A-La₂O₃, Sr–Hf defect pair (Sr_La–Hf_La), charge +1, spin 1/2, about C1 symmetry, nucleus: Sr with 6 O at 2.41 to 2.76 Å, part of the defect, 5.46 Å from the atom with the most spin by hybrid DFT (HSE06) (remark: a lower, rearranged state exists; the isotropic part lacks core polarization) => strontium-87 Fermi-contact hyperfine coupling 0.13 MHz, dipolar hyperfine coupling constant T of ⁸⁷Sr (A∥ = a_iso + 2T) -0.03 MHz
tetragonal SrTiO₃ [No. 140], Ru substitutional on Ti, charge 0, spin 1, about C1 symmetry, nucleus: Sr with 12 O at 2.65 to 2.87 Å, 3.39 Å from the atom with the most spin by r2SCAN on HSE06 geometries (remark: some of the distortion may be the host's own; the isotropic part lacks core polarization) => strontium-87 Fermi-contact hyperfine coupling -0.69 MHz, dipolar hyperfine coupling constant T of ⁸⁷Sr (A∥ = a_iso + 2T) -0.12 MHz